ZrHf3TeS4Se3 (Cm) | r2SCAN+D3(BJ) | formation energy per atom: -1.6 eV/atom
LaOBiTe2 (P4/nmm), (110) face, 8.5 Å film | HSE06 | computed energy band gap: 0.9 eV
2H-SnS2 (P-3m1), sheet, 4 layers | LDA | EA: 5.5 eV [measured: SnS2 (P-3m1): electron affinity 4.16 eV (single crystal, 300 K, slight surface contamination, possible band bending, XPS and IPES)]
NaCl-type HfC, (001) face, 9.2 Å film | vdW-DF2 | density of states within about 0.2 eV of the Fermi energy: 0.157 states/eV per atom
Cu3Au, (111) slab, about 11 Å thick, with Ag for the outermost Cu | r²SCAN | electron work function: 4.7 eV
InAlO3 (Cm) | MACE-MPA-0 (machine-learned potential) | bulk modulus K: 89 GPa
ordered GaTe0.5Se0.5 (P3m1) | PBE+D3(BJ) (remark: without LO-TO splitting) | maximum zone-center phonon frequency (no LO-TO splitting): 294 cm⁻¹
Cd6S5Se (P3m1) | PBEsol | computed largest energy gap near the Fermi level: 0.651 eV | computed occupied-unoccupied gap: 0.651 eV